First-principles data

| compound | case | theory | remark | result |
|---|---|---|---|---|
| amorphous Al2O3 surface bearing 7.2 OH groups per nm² | reaction O-H* + MoCl5 → O-MoCl4* + HCl at a full inhibitor layer of ethanethiol (bound by EtSH + OH* → C2H5S* + H2O; 4.5 per nm²), less one molecule per cell,, 1.11 nm² cell, gas at 10 Pa | transition-state theory on optB88-vdW//r2SCAN+rVV10 | not checked against measurements; one patch of a glass that a learned potential made; the slab has a lower form; with estimated vibrations | log₁₀ of the net reaction rate per surface site (s⁻¹) at 250 °C, side reactions ignored 4.1; log₁₀ of the net reaction rate per surface site (s⁻¹) at 400 °C, side reactions ignored 3.8; log₁₀ of the net reaction rate per surface site (s⁻¹) at 550 °C, side reactions ignored 3.1 |
| amorphous HfO2 surface bearing 6.7 OH groups per nm² | reaction O-H* + Ru(tmm)(CO)3 → O-Ru(CO)3(tmm·H)* (Ru(tmm)(CO)3 = tricarbonyl(trimethylenemethane)ruthenium) at a full inhibitor layer of trimethoxy(propyl)silane (bound by Si(nPr)(OMe)3 + H* → SiC5H13O2* + CH4O; 2.5 per nm²), less one molecule per cell,, 1.19 nm² cell, gas at 10 Pa | transition-state theory on HSE06-D3(BJ)//r2SCAN+rVV10 | not checked against measurements; one patch of a glass that a learned potential made; other bonds change too; with estimated vibrations | log₁₀ of the net reaction rate per surface site (s⁻¹) at 150 °C, side reactions ignored -13.1; log₁₀ of the net reaction rate per surface site (s⁻¹) at 250 °C, side reactions ignored -10.9; log₁₀ of the net reaction rate per surface site (s⁻¹) at 350 °C, side reactions ignored -9.4 |
| a-Si3N4 with 4.3 NH2/nm² and 4.3 NH/nm² | reaction Ru(PhEt)(Et-chd) → Ru(PhEt)* + Et-chd (Ru(PhEt)(Et-chd) = (1-ethyl-1,4-cyclohexadiene)(ethylbenzene)ruthenium) at a full inhibitor layer of acetylacetone (enol) (bound by Hacac + NH2* → C5H7O2* + NH3; 3.4 per nm²), less one molecule per cell,, 1.16 nm² cell, gas at 10 Pa | transition-state theory on rev-vdW-DF2//r2SCAN+rVV10 | not checked against measurements; from a constrained structure, not a true saddle; its edge-sharing tetrahedra may be unusually reactive; one patch of a glass that a learned potential made; the slab has a lower form; with estimated vibrations | log₁₀ of the net reaction rate per surface site (s⁻¹) at 150 °C, side reactions ignored -22.3; log₁₀ of the net reaction rate per surface site (s⁻¹) at 250 °C, side reactions ignored -17.0; log₁₀ of the net reaction rate per surface site (s⁻¹) at 350 °C, side reactions ignored -13.5 |
| amorphous SiO2 with 4.1 OH per nm² | reaction [C5H13O2Si]* + Ru(PhEt)(Et-chd) → [C5H13O2Si]Ru(PhEt)* + Et-chd (Ru(PhEt)(Et-chd) = (1-ethyl-1,4-cyclohexadiene)(ethylbenzene)ruthenium) at a full inhibitor layer of trimethoxy(propyl)silane (bound by Si(nPr)(OMe)3 + H* → SiC5H13O2* + CH4O; 2.8 per nm²), 1.45 nm² cell, gas at 10 Pa | transition-state theory on HSE06-D3(BJ)//r2SCAN+rVV10 | not checked against measurements; crowded by its periodic images; from a constrained structure, not a true saddle; one patch of a glass that a learned potential made; the constraint may raise the top; the slab has a lower form; the true top may be higher; with estimated vibrations | log₁₀ of the net reaction rate per surface site (s⁻¹) at 150 °C, side reactions ignored -32.1; log₁₀ of the net reaction rate per surface site (s⁻¹) at 250 °C, side reactions ignored -26.4; log₁₀ of the net reaction rate per surface site (s⁻¹) at 350 °C, side reactions ignored -22.5 |
| Mo(110) (clean surface) | reaction Mo(NMe2)4 → Mo(NMe2)3* + NMe2* (Mo(NMe2)4 = tetrakis(dimethylamido)molybdenum) at a full inhibitor layer of acetic acid (bound by AcOH → C2H3O* + O* + ½ H2; 3.9 per nm²), less one molecule per cell,, 1.54 nm² cell, gas at 10 Pa | transition-state theory on optB88-vdW//r2SCAN+rVV10 | not checked against measurements; each molecule is taken to wait as the bound ion; its electronic state is in doubt; the adsorbed precursor is ionized, so this holds only at about one per cell; the product can fall back, so it assumes a further step that takes 1 s; with estimated vibrations | log₁₀ of the net reaction rate per surface site (s⁻¹) at 150 °C, side reactions ignored 0.9; log₁₀ of the net reaction rate per surface site (s⁻¹) at 250 °C, side reactions ignored 0.2; log₁₀ of the net reaction rate per surface site (s⁻¹) at 350 °C, side reactions ignored -1.4 |
| W(110) (clean surface) | reaction HfCp(NMe2)3 → Hf(NMe2)3* + C5H5* (HfCp(NMe2)3 = (cyclopentadienyl)tris(dimethylamido)hafnium), 1.13 nm² cell, gas at 10 Pa | transition-state theory on optB88-vdW//r2SCAN+rVV10 | r2SCAN+rVV10 missed its lab check on sticking probabilities; a higher saddle may lie on the way; crowded by its periodic images; the adsorbed molecule has a nearly broken bond; the product can fall back, so it assumes a further step that takes 1 s; the saddle may be that of another motion; with estimated vibrations | log₁₀ of the net reaction rate per surface site (s⁻¹) at 150 °C, side reactions ignored -5.1; log₁₀ of the net reaction rate per surface site (s⁻¹) at 250 °C, side reactions ignored -4.5; log₁₀ of the net reaction rate per surface site (s⁻¹) at 350 °C, side reactions ignored -4.1; log₁₀ of the net reaction rate per surface site (s⁻¹) at 450 °C, side reactions ignored -3.9 |
| Ru(0001) (clean surface) | reaction Ru(C6H6)(chd) → C12H13Ru* + H* (by C-H scission; Ru(C6H6)(chd) = (benzene)(1,3-cyclohexadiene)ruthenium) at a full inhibitor layer of butanethiol (bound by BuSH → C4H9S* + ½ H2; 5.7 per nm²), 1.57 nm² cell, gas at 10 Pa | transition-state theory on optB88-vdW//r2SCAN+rVV10 | not checked against measurements; a surface atom is drawn up, over an unknown barrier; from a constrained structure, not a true saddle; the final products' energy is unknown; with estimated vibrations | log₁₀ of the net reaction rate per surface site (s⁻¹) at 150 °C, side reactions ignored -75.5; log₁₀ of the net reaction rate per surface site (s⁻¹) at 250 °C, side reactions ignored -61.3; log₁₀ of the net reaction rate per surface site (s⁻¹) at 350 °C, side reactions ignored -51.6 |
| amorphous Ta2O5 with 4.7 OH per nm² | reaction [C4H9S]* + Ru(tmm)(CO)3 → [C4H9S]Ru(tmm)(CO)2* + CO (Ru(tmm)(CO)3 = tricarbonyl(trimethylenemethane)ruthenium) at a full inhibitor layer of butanethiol (bound by BuSH + OH* → C4H9S* + H2O; 3.1 per nm²), 1.27 nm² cell, gas at 10 Pa | transition-state theory on r2SCAN+rVV10 | not checked against measurements; an unconfirmed saddle; one patch of a glass that a learned potential made; the slab has a lower form; with estimated vibrations | log₁₀ of the net reaction rate per surface site (s⁻¹) at 150 °C, side reactions ignored -16.4; log₁₀ of the net reaction rate per surface site (s⁻¹) at 250 °C, side reactions ignored -13.5; log₁₀ of the net reaction rate per surface site (s⁻¹) at 350 °C, side reactions ignored -11.5 |
| Cu(111) (clean surface) | reaction [C6H6N]* + SiH2I2 → I* + [C6H6N]SiH2I at a full inhibitor layer of aniline (bound by aniline → C6H6N* + ½ H2; 5.4 per nm²), less one molecule per cell,, 1.48 nm² cell, gas at 10 Pa | transition-state theory on optB88-vdW//r2SCAN+rVV10 | not checked against measurements; from a constrained structure, not a true saddle; the top may be a constrained point on the way into the layer; with estimated vibrations | log₁₀ of the net reaction rate per surface site (s⁻¹) at 250 °C, side reactions ignored -6.7; log₁₀ of the net reaction rate per surface site (s⁻¹) at 400 °C, side reactions ignored -5.0; log₁₀ of the net reaction rate per surface site (s⁻¹) at 550 °C, side reactions ignored -3.8 |
| clean (100) surface of TiN | reaction Ru(EtCp)2 → C14H17Ru* + H* (by C-H scission, on the surface's metal atoms; Ru(EtCp)2 = bis(ethylcyclopentadienyl)ruthenium) at a full inhibitor layer of 3-hexyne (bound by hexyne → C6H9* + ½ H2; 2.8 per nm²), less one molecule per cell,, 1.78 nm² cell, gas at 10 Pa | transition-state theory on optB88-vdW//r2SCAN+rVV10 | not checked against measurements; assumes that the H is carried off; its electronic state is in doubt; with estimated vibrations | log₁₀ of the net reaction rate per surface site (s⁻¹) at 150 °C, side reactions ignored -7.6; log₁₀ of the net reaction rate per surface site (s⁻¹) at 250 °C, side reactions ignored -6.2; log₁₀ of the net reaction rate per surface site (s⁻¹) at 350 °C, side reactions ignored -5.4 |